## Nb3Si5C8 [P3m1], at 3 GPa
DFT (r2SCAN) results
relative change in volume ΔV/V0: -1.413 %